Calculated properties

Ba3Au4In2 [C2/m] by GGA-PBEsol -> volume per atom 27.9 Å³ per atom
Bi3Se3O [P63/m] by r2SCAN+rVV10 -> volume per atom 28.0 Å³ per atom
RbK2Nb3O9 [P3m1] by r²SCAN -> volume per atom 13.2 Å³ per atom
Bi2AsTe [R-3m] by r²SCAN -> volume per atom 30.1 Å³ per atom
W2Mo2Ru10AgIr [Imm2] by r²SCAN -> volume per atom 14.2 Å³ per atom
Ca2Cu3NiAs4 [P-4m2] by GGA-PBEsol -> volume per atom 16.9 Å³ per atom
GaMg2AuCa [Fmm2] by PET-MAD-S 1.6 (machine-learned potential) -> volume per atom 22.6 Å³ per atom
InMoO4 [P21/c] by SevenNet-0 (machine-learned potential) -> volume per atom 12.6 Å³ per atom
Au4GeSb3 [Pm-3m] by r²SCAN -> volume per atom 22.4 Å³ per atom
Ni3PtRu2Co [Imm2] by r²SCAN -> volume per atom 12.3 Å³ per atom
Mn2SrSiGe [Cmcm] by GGA-PBEsol (remark: doubtful: it relaxed to a cell whose proportions differ from the given one's by over 8%) -> volume per atom 17.5 Å³ per atom
Pd3Au4Mn2 [C2/m] by r2SCAN+rVV10 (remark: not the ground state) -> volume per atom 15.8 Å³ per atom
ZnZr3O [Cmcm] by GGA-PBEsol -> volume per atom 16.5 Å³ per atom
MgCdTe2 [Pmn21] by MACE-MPA-0 (machine-learned potential) -> volume per atom 35.8 Å³ per atom
CuNi4CoMo2 [P4/mmm] by PET-OMat-S (machine-learned potential) -> volume per atom 12.0 Å³ per atom
AuPdCo2La4C2 [I4/mmm] by HSE06 -> volume per atom 20.5 Å³ per atom
Ni2NbMn5Ta4 [C2/m] by GGA-PBEsol -> volume per atom 13.3 Å³ per atom
MnCo5 [P4/mmm] by GGA-PBEsol (remark: doubtful) -> volume per atom 10.3 Å³ per atom
CoCu2Ba2O2S2 [I4/mmm] by PET-OMat-S (machine-learned potential) (remark: doubtful: it relaxed to a cell whose proportions differ from the given one's by over 8%) -> volume per atom 17.7 Å³ per atom
ZnInNO [Pmc21] by GGA-PBEsol -> volume per atom 13.6 Å³ per atom
Zr5Ta3Co2Ni2 [Cm] by MACE-MPA-0 (machine-learned potential) -> volume per atom 17.3 Å³ per atom
InPS2Se2 [C2] by GGA-PBEsol -> volume per atom 25.6 Å³ per atom
PdTa [P4/nmm] by r²SCAN -> volume per atom 16.4 Å³ per atom
Cu2Sb2O2SSe [P4mm] by GGA-PBEsol -> volume per atom 15.4 Å³ per atom